{"compound": "Cu3Au-type TiPt₃", "system": "Zr incorporated on the Pt sublattice, with 8.33% zirconium", "method": "OFR2", "DOS within ~0.4 eV of E_F [states/eV per atom]": 0.734}
{"compound": "hexagonal close-packed Ru", "method": "DFT-r2SCAN", "DOS within ~0.4 eV of E_F [states/eV per atom]": 0.756}
{"compound": "Ti₃Pt₂Zn", "space_group": "Pmma, No. 51", "system": "Mn incorporated on the Ti sublattice (next to 6 Pt, 4 Ti and 2 Zn), 1-in-12 replacement", "method": "DFT-PBEsol", "DOS within ~0.4 eV of E_F [states/eV per atom]": 0.902, "spin polarization near E_F [%]": -0.20, "net magnetic moment of the simulation cell (spin only) [Bohr magnetons]": 0.608, "largest on-site spin moment [Bohr magnetons]": 2.407}
{"compound": "Y₅Sc₃", "space_group": "P4mm, No. 99", "method": "TASK", "DOS within ~0.4 eV of E_F [states/eV per atom]": 1.567}
{"compound": "Co₂PtPdSi₂", "space_group": "P4mm, No. 99", "method": "DFT-PBEsol", "DOS within ~0.4 eV of E_F [states/eV per atom]": 0.837}
{"compound": "ThIrSi₃", "space_group": "I4mm, No. 107", "system": "neutral interstitial Ar, -2% biaxial strain in the (001) plane of the ordered structure, 25-atom supercell", "method": "DFT-PBEsol", "DOS within ~0.4 eV of E_F [states/eV per atom]": 0.407}
{"compound": "SrNiSi₂", "space_group": "R3̄m, No. 166", "system": "Sb incorporated on the Si sublattice, 1-in-16 replacement", "method": "DFT-PBEsol", "DOS within ~0.4 eV of E_F [states/eV per atom]": 0.341}
{"compound": "Ti₂FePt", "space_group": "P4/mmm, No. 123", "system": "Zr incorporated on the Ti sublattice, 1-in-16 replacement", "method": "DFT-r2SCAN", "DOS within ~0.4 eV of E_F [states/eV per atom]": 0.794}
{"compound": "Ti₂Nb₃Ta₂C₇", "space_group": "Cm, No. 8", "system": "neutral C vacancy (site 3 of 7), 42-site supercell", "method": "DFT (LDA)", "DOS within ~0.4 eV of E_F [states/eV per atom]": 0.334}
{"compound": "rock-salt HfN", "space_group": "Fm3̄m, No. 225", "system": "Pd incorporated on the Hf sublattice, 1-in-16 replacement", "method": "MS-PBEl", "DOS within ~0.4 eV of E_F [states/eV per atom]": 0.283}
{"compound": "Pd₃Ni₃In₁₄", "space_group": "R3m, No. 160", "method": "mBEEF", "DOS within ~0.4 eV of E_F [states/eV per atom]": 0.261}
{"compound": "Co₂AgCu", "space_group": "I4/mmm, No. 139", "system": "neutral Co vacancy, 36-site supercell", "method": "DFT-PBEsol", "DOS within ~0.4 eV of E_F [states/eV per atom]": 1.099, "spin polarization near E_F [%]": -72.18, "net magnetic moment of the simulation cell (spin only) [Bohr magnetons]": 28.95, "largest on-site spin moment [Bohr magnetons]": 1.748}
{"compound": "Ta₃In", "space_group": "P4/mmm, No. 123", "method": "DFT (LDA)", "DOS within ~0.4 eV of E_F [states/eV per atom]": 0.596}
{"compound": "CuGaSn₂O₆", "space_group": "R3, No. 146", "system": "neutral Cu-on-Ga antisite defect, 40-site supercell", "method": "DFT-PBEsol", "remark": "doubtful: a missing or small moment may come from starting with too little spin, or none", "DOS within ~0.4 eV of E_F [states/eV per atom]": 0.661}
{"compound": "MoRu₃Ni₄", "space_group": "Cm, No. 8", "system": "neutral interstitial B, 24-site supercell", "method": "DFT-PBEsol", "remark": "doubtful: the average over energy may be far from the value at the Fermi level itself, and can even change the other way", "DOS within ~0.4 eV of E_F [states/eV per atom]": 1.200}
{"compound": "A15 Nb₃Au", "system": "W incorporated on the Nb sublattice, 1-in-24 replacement", "method": "DFT-r2SCAN", "DOS within ~0.4 eV of E_F [states/eV per atom]": 1.135}
{"compound": "PtAg₇", "space_group": "Fm3̄m, No. 225", "system": "neutral Ag vacancy (next to 10 Ag and 2 Pt), 32-site supercell", "method": "DFT-HSE06", "DOS within ~0.4 eV of E_F [states/eV per atom]": 0.205}
{"compound": "La₆IrCoPt₂", "space_group": "R3, No. 146", "method": "vdW-DF2", "DOS within ~0.4 eV of E_F [states/eV per atom]": 0.824}
{"compound": "TaNb2N3", "space_group": "Imm2", "method": "DFT-r2SCAN", "DOS within ~0.4 eV of E_F [states/eV per atom]": 0.097}
{"compound": "ZrInSn", "space_group": "Cmcm, No. 63", "system": "neutral Zr vacancy, 36-site supercell", "method": "r2SCAN+SOC", "DOS within ~0.4 eV of E_F [states/eV per atom]": 0.446}
{"compound": "cubic CaMn₇O₁₂", "system": "F incorporated on the O sublattice, with 4.17% fluorine", "method": "DFT-r2SCAN", "remark": "not the ground state", "DOS within ~0.4 eV of E_F [states/eV per atom]": 0.151, "spin polarization near E_F [%]": 99.81, "net magnetic moment of the simulation cell (spin only) [Bohr magnetons]": 55, "largest on-site spin moment [Bohr magnetons]": 3.577}
{"compound": "LaYIr₂P₂O₂", "space_group": "P4mm, No. 99", "method": "DFT-PBEsol", "DOS within ~0.4 eV of E_F [states/eV per atom]": 0.327}
{"compound": "Nb₄WMo₃", "space_group": "P4/mmm, No. 123", "system": "Mn incorporated on the Mo sublattice (site 1 of 2), 1-in-12 replacement", "method": "DFT-HSE06", "DOS within ~0.4 eV of E_F [states/eV per atom]": 0.569}
{"compound": "Pt₂GaSi", "space_group": "P2₁/m, No. 11", "system": "neutral Ga self-interstitial, 32-site supercell", "method": "DFT-HSE06", "DOS within ~0.4 eV of E_F [states/eV per atom]": 0.175}